r2SCAN meta-GGA gives ZnO (P63mc) (wurtzite structure, under a constant hydrostatic tension of 2 GPa, in shear on (0001) along [1-100], other stresses relaxed, stress and strain counted from the hydrostatic state) a true shear stress (at 21% shear strain) of 7.04 GPa, a true shear stress (at 24.5% shear strain) of 7.79 GPa, a true shear stress (at 28% shear strain) of 8.35 GPa, a true shear stress (at 31.5% shear strain) of 8.69 GPa, a true shear stress (at 33.3% shear strain) of 8.78 GPa and a true shear stress (at 35% shear strain) of 8.72 GPa.

r2SCAN meta-GGA predicts that InP (P6_3mc) (wurtzite phase, under pure shear stress on the (10-10) plane in the [-12-10] direction) has a true shear stress (at 1.4% shear strain) of 0.47 GPa, a true shear stress (at 3.5% shear strain) of 1.17 GPa, a true shear stress (at 7% shear strain) of 2.30 GPa, a true shear stress (at 10.5% shear strain) of 3.31 GPa, a true shear stress (at 14% shear strain) of 4.20 GPa and a true shear stress (at 17.5% shear strain) of 4.90 GPa.

RPBE predicts that BAs (F-43m) (under a constant hydrostatic pressure of 4 GPa, in shear on (111) along [11-2], other stresses relaxed, stress and strain counted from the hydrostatic state) has a true shear stress (at 42% shear strain) of 18.5 GPa, a true shear stress (at 45.5% shear strain) of 18.3 GPa, a true shear stress (at 49% shear strain) of 18.4 GPa, a true shear stress (at 52.5% shear strain) of 18.2 GPa and a true shear stress (at 56% shear strain) of 17.9 GPa.

RPBE gives GaSb (F-43m) (in shear on (110) along [1-10], other stresses relaxed) a true shear stress (at 21% shear strain) of 3.48 GPa, a true shear stress (at 24.5% shear strain) of 3.69 GPa, a true shear stress (at 28% shear strain) of 3.79 GPa, a true shear stress (at 31.5% shear strain) of 3.75 GPa and a true shear stress (at 35% shear strain) of 3.65 GPa.